Compound & Symmetry & Functional & Remark & Result \\
\hline
barium manganese osmium oxide (BaMnOsO$_6$) & P312, #149 & r2SCAN & doubtful & volume per atom 14.4 Å^3/atom \\
Cd5BeS3Te3 & Cm & HSE06 & - & mass per unit volume 5.242 g/cc; mean nearest-neighbor separation 2.496 Å; a-axis lattice constant 16.07 Å; cell length b 4.297 Å; c-axis lattice parameter 9.970 Å; conventional unit cell angle β 105.0 degrees \\